Calculations on the Zr$_{\mathrm{Al}}$-B$_{\mathrm{Al}}$ associate in wurtzite aluminum nitride [P6$_{3}$mc, no. 186] (charge -1, spin 1, about Cs symmetry, nucleus: Al with 4 N at 1.87 to 1.90 Å, 5.39 Å from the atom with the most spin, mean of 2 alike) with HSE06 hybrid DFT (remark: sensitive to the k-mesh) yield an aluminum-27 nuclear quadrupole coupling eQV_zz/h of 2.09 MHz, a η$_{EFG}$ of 0.89, a spin density integrated over the atom's Voronoi cell of 0.009 electrons, a PAW-sphere s spin population of the atom of 0.002 electrons, a net p-electron spin within the atom's projector augmented-wave sphere of 0.003 electrons and a d-orbital spin population in the atom's PAW sphere of 0.001 electrons.
Calculations on the Zr$_{\mathrm{Al}}$-Mg$_{\mathrm{Al}}$ associate in α-aluminum oxide [R$\bar{3}$c, no. 167] (charge +1, spin 1/2, about C1 symmetry, nucleus: Al with 6 O at 1.81 to 2.01 Å, 1.84 Å from the atom with the most spin) with r2SCAN on HSE06 geometries yield an aluminum-27 nuclear quadrupole coupling eQV_zz/h of -3.64 MHz and a spin density integrated over the atom's Voronoi cell of -0.007 electrons.